Calculated properties

magnesium boron nitride [P4/mmm]
functional: DD-r²SCANH
minimum direct energy gap less the fundamental gap with the dielectric-dependent hybrid DD-r²SCANH: 0.229 eV

realgar (As4S4) [P21/c]
functional: DD-r²SCANH with spin-orbit coupling
minimum direct energy gap less the fundamental gap with the dielectric-dependent hybrid DD-r²SCANH: 0.12 eV

BaSrCaMoO6 [F-43m]
functional: DD-r²SCANH with spin-orbit coupling
minimum direct energy gap less the fundamental gap with the dielectric-dependent hybrid DD-r²SCANH: 0.07 eV

PbGa2O4 [Ama2]
functional: DD-r²SCANH with spin-orbit coupling
minimum direct energy gap less the fundamental gap with the dielectric-dependent hybrid DD-r²SCANH: 0.02 eV

perovskite lanthanum yttrium oxide
functional: DD-r²SCANH with spin-orbit coupling
minimum direct energy gap less the fundamental gap with the dielectric-dependent hybrid DD-r²SCANH: 0.02 eV

Al2TeS2 [Cc]
functional: DD-r²SCANH with spin-orbit coupling
minimum direct energy gap less the fundamental gap with the dielectric-dependent hybrid DD-r²SCANH: 0.06 eV

SrTeO4 [Pbcn]
functional: DD-r²SCANH with spin-orbit coupling
minimum direct energy gap less the fundamental gap with the dielectric-dependent hybrid DD-r²SCANH: 0.01 eV

Cu2MgSiSeS3 [Cm]
functional: DD-r²SCANH with spin-orbit coupling
minimum direct energy gap less the fundamental gap with the dielectric-dependent hybrid DD-r²SCANH: 0.00 eV